Calculated properties

r2SCAN predicts that an O vacancy near the interface of amorphous Al2O3 on amorphous SiO2 (0.5 Å into the amorphous SiO2 from interface 1, at a site bonded to 1 Al + 1 Si, Fermi level at the VBM of amorphous Al2O3, against O2 molecules) (remark: one site in one model; a lower state of another sort isn't counted; not checked against measurements) has a ΔE_f, charge state +2 of 3.07 eV. optB88-vdW//rev-vdW-DF2 predicts that atomic O on AlCl-precovered (6.6 nm⁻²) Al/Co-terminated CoAl(110) (0.91 nm² surface supercell) (remark: the same calculation in rev-vdW-DF2 missed its lab check on clean surfaces) has a formation energy w.r.t. H2O(g) + H2(g) of -0.81 eV and a change in E_ads with respect to the pristine surface (positive = less strongly bound) of 0.11 eV. HSE06 gives substitutional Cl on the O site in amorphous In-Ga-O (In:Ga = 1:2) (E_F = E_C, relative to ½Cl2 and ½O2, O site with Ga neighbors at 1.88, 1.94, 2.03 and 2.07 Å in the pristine host) (remark: a learned potential made the glass; not checked against measurements; one site in one model; includes a lasting rearrangement of the glass) a ΔE_f (charge +1) of 3.02 eV. HISS gives Si on Hf's site near the interface of HfO2 on Si(001) (6.2 Å into the amorphous HfO2 from interface 2, the lower (001) face of Si against HfO2, at a site bonded to 6 O, Fermi level at the VBM of Si, against Si and hcp Hf) (remark: one site in one model; includes a wider rearrangement of the stack; not converged with the cell's size; a hybrid's energy for a metal is a doubtful reference; not checked against measurements) a ΔE_f, charge state 0 of 2.62 eV.